According to DFT (r2SCAN), C_Si + F near the 4H-SiC/SiO2 interface (polar faces) (3.2 Å into the 4H-SiC from interface 1, the Si face, (0001), of 4H-SiC against SiO2) (remark: one site in one model; its depth differs with its charge; not checked against measurements) has an E_bind(F) w.r.t. F_i 7.3 Å into 4H-SiC, positive if bound, EF = E_midgap of 4H-SiC of 1.02 eV and a fluorine binding energy (> 0 if bound) relative to the interstitial 7.3 Å within 4H-SiC, EF at the CBM of 4H-SiC of 0.01 eV.